Calculations on SrCaO2 (space group P-6m2) with GGA-PBEsol yield an average electron effective mass of 0.74 m_e. Calculations on CO2 (space group P6222) (at 9 GPa) with mBJ (remark: doubtful) yield an average electron effective mass of 1.40 m_e. Calculations on InGaAl2N4 (space group P-6m2) (at 6 GPa) with LDA yield an average electron effective mass of 0.19 m_e. Calculations on GaAl2P3 (space group C222) (-1% biaxial strain in the (010) plane) with GGA-PBEsol (remark: doubtful) yield an average electron effective mass of 0.34 m_e. With GGA-PBEsol, we obtain for HfSn2SiO8 (space group P2/m) an average electron effective mass of 0.29 m_e. With optB88-vdW, we obtain for Cd3ZnS4 (space group Cm) (+1.2% uniaxial strain along [100]) an average electron effective mass of 0.13 m_e. Calculations on HfSi5C6 (space group R3) with rev-vdW-DF2 yield an average electron effective mass of 0.45 m_e. Calculations on ScGaAl2N4 (space group P-42m) (+0.75% shear strain between [001] and [100]) with GLLB-SC yield an average electron effective mass of 0.30 m_e. Calculations on SnSi3O8 (space group Cmmm) (+3.38% shear strain between [010] and [001]) with GLLB-SC yield an average electron effective mass of 0.41 m_e. Calculations on Tl3ClBr2 (space group P-6m2) (+1.2% biaxial strain in the (0001) plane) with GGA-PBE yield an average electron effective mass of 0.29 m_e. With GGA-PBE, we obtain for W2TeO9 (space group Cmmm) (remark: doubtful) an average electron effective mass of 0.26 m_e. With GGA-PBEsol, we obtain for YAlGa2N4 (space group I-4) an average electron effective mass of 0.25 m_e.